Simulation summary

formula; space group; system; experiment; theory; remark; result
Ni; -; slab model of the (0001) surface, about 10 Å thick; -; LDA; -; net moment 0.6 μB/atom
AlAg; No. 59; under -1.2% of biaxial strain in the (010) plane; -; PBE; -; "lattice constant a 3.062 Å; lattice constant b 3.981 Å; lattice constant c 5.463 Å"
Pb3Si5; R3m; -; -; MACE-MPA-0 (machine-learned potential); -; volume 28 Å³/atom
Al3GaSb4; P-43m; -; -; PBE+D3; -; volume 30 Å³/atom
hexagonal Na3P; -; -; a = 4.98, c = 8.797 Å (Na3As type), density 1.74 g/cm³ (Na3As type, 298 K); PBEsol; -; "lattice constant a 4.927 Å; lattice constant c 8.774 Å; density 1.800 g/cm³; mean distance to the nearest neighbour 2.869 Å; shortest distance between two atoms 2.844 Å"
tetragonal ZrOS (100) surface; -; 9.0 Å film; -; LDA; -; ionization energy 6.2 eV
SnSi5Ge6; No. 25; V_Si^{×} (site 1 of 3), 24-atom cell, from the pure elements; -; PBEsol; doubtful; defect formation energy 2.1 eV
PtZrSi2; No. 31; V_Si^{×} (next to 4 Pt, 3 Si and 3 Zr), 32-atom cell, from the pure elements; -; PBE; doubtful: it includes the strain energy of another functional's geometry; defect formation energy 0.0 eV